[SOGGA] NpOSe (space group P4/nmm), (100) surface, 5.7 Å film (remark: doubtful): work function = 4.30 eV
[HSE06] Sc3RuCo2Sn3 (space group P-62m), (10-10) surface, 12.8 Å film (remark: doubtful): work function = 4.12 eV
[r2SCAN+rVV10] orthorhombic RhCo₂Ni₃Al₆ (space group Amm2), iron atom occupying a cobalt lattice site (site 2 of 2), 1 in 4: substitution energy = 0.52 eV
[r2SCAN] hexagonal Ti₆VSb₂ (space group P6̄2m), tin atom occupying an antimony lattice site, 1 in 6: substitution energy = 0.61 eV
[r2SCAN] B2 PdIn, iron atom occupying a palladium lattice site, 12.5% Fe (remark: doubtful): net spin moment of the cell = 2.079 μB
[r2SCAN+SOC] (1 0 0)-oriented tetragonal CdZn₄SSe₄ surface (space group I4̄m2), 6.0 Å film (remark: doubtful: it includes the strain energy of another functional's geometry): surface energy = 0.45 J/m²
[MS-B86bl] (1 0 0)-oriented tetragonal Sr₂SnSb₂ surface (space group P4/mbm), 16.4 Å film (remark: doubtful): work function = 2.87 eV
[r2SCAN+rVV10] tetragonal Hf₄FeSi (space group P4/mcc): density of states within about 0.4 eV of the Fermi level = 0.936 states/eV per atom